Calculated properties

[SevenNet-l3i5 (machine-learned potential)] orthorhombic O4 Si1 Ti3 [Imm2] (remark: without LO-TO splitting): highest-frequency Γ mode without LO–TO splitting = 556 cm-1
[DFT (PBE)] monoclinic ordered Al₀.₁₂₅Ga₀.₈₇₅P₀.₁₂₅As₀.₈₇₅ [Cm]: mean bond length between the Al site and its 4 nearest neighbours = 2.476 angstrom